compound & space group & theory & remark & result \\
\hline
NbRu$_3$B & Pm$\bar{3}$m & rev-vdW-DF2 & without LO-TO splitting & highest phonon wavenumber at q = 0 (without LO–TO splitting) 688 cm^-1 \\
Al$_3$P$_2$As & I$\bar{4}$m2 & GGA-PBEsol & - & mean atomic volume 21 Å³ per atom \\